The (11-20) face of MgSnN2 in P-6m2, hexagonal (film 5.6 angstroms in thickness) was studied in LDA (remark: doubtful), where its electronic density of states near the Fermi level (within about 0.2 eV) equals 0.118 states/eV per atom.
Within PBE+D3(BJ), Zn substituting for Ga in In3GaSe2S2 in P3m1 (under -3% of biaxial strain in the (0001) plane, 1 in 4) is found to have a ΔE_sub of 0.8 eV.
Within PBE, the (010) face of Ga3AsBi2 in Imm2, orthorhombic (film 19.4 angstroms in thickness) is found to have a vacuum work function of 4.1 eV.
The (001) surface of rock-salt HfC in Fm-3m (13.9 Å film) was studied in PBEsol, where its electronic density of states near the Fermi level (within about 0.2 eV) equals 0.148 states/eV per atom.
The (100) surface of GaAl5As6 in C2/m (6.7 Å film) was studied in LDA (remark: doubtful), where its electronic density of states near the Fermi level (within about 0.2 eV) equals 0.197 states/eV per atom.
hcp Cd in P63/mmc was studied in PBEsol, where its ρλ along the c-axis equals 10.80 10⁻¹⁶ Ω m².
In substituting for Sn (site 1 of 2) in Sn2Si3C2Ge3 in P1 (1 in 6) was studied in AM05 (remark: doubtful: it includes the strain energy of another functional's geometry), where its ΔE_sub equals 0.0 eV.
Within PBEsol, Ge7Si in Cmm2, orthorhombic is found to have an a-axis lattice constant of 7.963 angstrom, a lattice parameter b of 13.13 angstrom and a c-axis lattice parameter of 6.895 angstrom.
Within PBE, an In(Si) center in WSiC2 in P6_3mc, hexagonal (1 of 8 replaced) is found to have an a-axis lattice constant of 3.151 angstrom, a c-axis lattice parameter of 11.28 angstrom, a mean distance between the dopant and its 4 nearest neighbours of 2.203 angstrom and a relative change in volume per atom of 2.958 %.
Ga3AlAsP2Sb in Pmm2, orthorhombic was studied in PBEsol, where its incompressibility equals 72 GPa.
Within PBE, the (11-20) face of Mg2AsI in R3m, rhombohedral (film 6.6 angstroms in thickness) (remark: doubtful: the cell's symmetry or starting geometry may have kept it from a lower structure) is found to have a mean nearest-neighbour distance of 2.601 angstrom, a geometric slab thickness excluding atomic radii of 4.952 angstrom and a smallest interatomic separation of 2.477 angstrom.
The (100) face of TiSnO4 in I-4m2, tetragonal (film 7.8 angstroms in thickness) was studied in PET-MAD-S 1.6 (machine-learned potential), where its γ_surf equals 0.8 J/m^2.
Within revTPSS, a neutral V(P) center in Cd2PI in P3m1, trigonal (36-atom cell, chemical potentials of the pure elements) (remark: doubtful: it includes the strain energy of another functional's geometry) is found to have a ΔEf of 0.9 eV.
A Hf(Nb) center in double perovskite Ba2ScNbO6 (1 of 4 replaced) was studied in TPSS (remark: doubtful), where its total spin magnetic moment of the cell equals 0.334 μB and its largest single-site spin moment (m_max) equals 0.027 μB.
Within PET-OMat-S+D3(BJ) (machine-learned potential), a Cl(S) center (site 2 of 3) in SnSSe in P3m1, trigonal (1 of 12 replaced) is found to have a ΔE_sub of -0.7 eV.
Within PBE, the (11-20) surface of InBi in P63/mmc (4.3 Å film) is found to have a vacuum work function of 4.5 eV.